## M-YTaO4, palladium-on-tantalum substitution, substitution level 1/4
MS2 results
remark: doubtful: it includes the strain energy of another functional's geometry
substitution energy: 10.47 eV

## hexagonal YGaO3 (P63cm), Ta substituting for Ga, 1 in 6
r2SCAN+rVV10 results
remark: doubtful: it includes the strain energy of another functional's geometry
substitution energy: -0.52 eV

## Zr5GaSn3 (P63/mcm), Hf substituting for Zr (8-fold site), 1 in 20
PET-OMAD-S (machine-learned potential) results
substitution energy: 0.27 eV

## B1 YN, cerium-on-yttrium substitution, substitution level 1/16
SevenNet-l3i5 (machine-learned potential) results
substitution energy: 0.15 eV

## tetragonal Fe2B (I4/mcm, no. 140), aluminum-on-boron substitution, substitution level 1/8
r2SCAN+rVV10 results
substitution energy: 1.92 eV

## TaMo3CN3 (P3m1, no. 156), chlorine-on-carbon substitution, substitution level 1/4
GGA-PBEsol results
substitution energy: 3.26 eV

## RuAl2 (I4/mmm), Hf substituting for Ru, 1 in 9
GGA-PBEsol results
remark: doubtful
substitution energy: 3.19 eV

## Mg2Y3Al (P-3m1), Au substituting for Mg, 1 in 12
optB88-vdW results
remark: doubtful: it includes the strain energy of another functional's geometry
substitution energy: -1.55 eV

## TiCr2 (Fd-3m), Hf substituting for Cr, 1 in 16
HSE06 hybrid DFT results
substitution energy: 0.99 eV

## Cs2Rb2OBr2 (I4/mmm, no. 139), sulfur-on-oxygen substitution, substitution level 1/5
HSE06 hybrid DFT results
substitution energy: 0.45 eV

## Hf4C2SbTe (P-6m2), N substituting for C, 1 in 8
rVV10 results
substitution energy: -0.95 eV

## Ti3Sn (Pm-3m, no. 221), lead-on-tin substitution, substitution level 1/8
r2SCAN+SOC results
substitution energy: 0.78 eV

## thortveitite (Sc2Si2O7) (C2/m, no. 12), ruthenium-on-scandium substitution, substitution level 1/8
r2SCAN meta-GGA results
substitution energy: 8.74 eV

## Y2I3 (C2/m, no. 12), titanium-on-yttrium substitution (9-fold site), substitution level 1/12
vdW-DF results
remark: doubtful: it includes the strain energy of another functional's geometry
substitution energy: 1.54 eV

## InGa4As4Sb (Imm2, no. 44), selenium-on-antimony substitution, substitution level 1/5
r2SCAN meta-GGA results
remark: doubtful
substitution energy: -0.40 eV

## Ca3SiO (Imma, no. 74), tellurium-on-silicon substitution, substitution level 1/6
r2SCAN+D3(BJ) results
remark: doubtful: it includes the strain energy of another functional's geometry
substitution energy: -0.53 eV